First-principles data

harmonic transition-state theory on r²SCAN+rVV10//rev-vdW-DF2 run on elementary step *MoO2Cl2 + *Si(CH3)3 → *MoO2Cl + *SiCl(CH3)3 on the Mo(110) surface (remark: the same calculation in rev-vdW-DF2 missed its lab check on barriers) finished: 200 °C forward rate constant per site at unit coverages, log10(k/s⁻¹) = -13.0, 300 °C forward rate constant per site at unit coverages, log10(k/s⁻¹) = -8.1, 400 °C forward rate constant per site at unit coverages, log10(k/s⁻¹) = -4.7, log10 of the reverse rate constant in s⁻¹ at 300 °C, per site at unit coverages = 2.8
harmonic transition-state theory on optB88-vdW//rev-vdW-DF2 run on elementary step CH3C(O)CHCHC(CC)CC* + O* → CH2C(O)CHCHC(CC)CC* + OH* on Ru(10-11) (remark: the same calculation in rev-vdW-DF2 missed its lab check on barriers; the barrier may be too low, as DFT didn't follow the whole path; the barrier may be far too high, as the path may not begin at the reactant's lowest pose) finished: 200 °C forward rate constant per site at unit coverages, log10(k/s⁻¹) = 0.0, 300 °C forward rate constant per site at unit coverages, log10(k/s⁻¹) = 2.2, 400 °C forward rate constant per site at unit coverages, log10(k/s⁻¹) = 3.7, log10 of the reverse rate constant in s⁻¹ at 300 °C, per site at unit coverages = 3.5